DFT results

Task: estimate the DFT (PBEsol) result for a (110) slab of tetragonal NiZrHf2 (space group P4/mmm) (film thickness 8.9 Å).
Answer: work function 3.9 eV

Q: What does r2SCAN+D3(BJ) give for the (11-20) surface of Zr4ZnInC2 (space group P-6m2) (8.3 Å film)?
A: The work function is 3.0 eV.

Q: What does r2SCAN+rVV10 give for a (11-20) slab of trigonal Al2CuNi3Hf2 (space group P3m1) (film thickness 4.1 Å)?
A: The work function is 4.4 eV.

Task: estimate the r2SCAN-L result for a sheet of tetragonal RhFeSe2 (space group P-4m2) (layer count 1).
Answer: work function 4.1 eV

Q: What does HSE06 hybrid DFT give for a (110) slab of monoclinic PtTa5 (space group C2/m) (film thickness 9.5 Å)?
A: The work function is 3.7 eV.

Q: What does r2SCAN meta-GGA give for the (100) surface of V2In (space group I4/mmm) (4.7 Å film)?
A: The work function is 3.6 eV.

Q: What does SCAN+rVV10 give for a sheet of tantalum(IV) selenide (TaSe2)?
A: The work function is 5.6 eV.

Q: What does DFT (PBEsol) give for a (100) slab of tetragonal AuCuLaGe2 (space group I-4m2) (film thickness 4.3 Å)?
A: The work function is 4.1 eV.

Q: What does r2SCAN+SOC give for a (110) slab of cubic MoNb2Ti (space group Fm-3m) (film thickness 6.8 Å)?
A: The work function is 4.6 eV.

Q: What does MS-PBEl give for a (010) slab of orthorhombic YB2C (space group Pbam) (film thickness 13.6 Å)?
A: The work function is 3.0 eV.

Task: estimate the HSE06 hybrid DFT result for a (10-10) slab of hexagonal ZnRh2Y3Mg3 (space group P-62m) (film thickness 19.2 Å).
Answer: work function 3.1 eV

Task: estimate the r2SCAN meta-GGA result for a (100) slab of tetragonal GaAu5Sr (space group I-4m2) (film thickness 7.1 Å).
Answer: work function 4.5 eV

Task: estimate the N12-SX result for a (110) slab of cubic AlCuIrNb (space group F-43m) (film thickness 6.5 Å) (remark: doubtful).
Answer: work function 4.4 eV

Task: estimate the r2SCAN meta-GGA result for a (100) slab of monoclinic In3Rh2La2 (space group C2/m) (film thickness 9.4 Å).
Answer: work function 3.2 eV

Task: estimate the DFT (PBEsol) result for the (110) surface of Zr3RhN (space group Cmcm) (6.2 Å film).
Answer: work function 3.1 eV

Q: What does r2SCAN meta-GGA give for a (100) slab of orthorhombic CoZr3Ge2 (space group Pnma) (film thickness 16.0 Å)?
A: The work function is 4.0 eV.